DFT results

FeZnPb2O6 (space group R3) (on the lattice of FeZnSn2O6) was studied in PBEsol+DMFT, where its largest screened d-shell local moment in the paramagnetic phase equals 3.666 μB and its maximum short-time (τ = 0) d-shell moment equals 3.842 μB.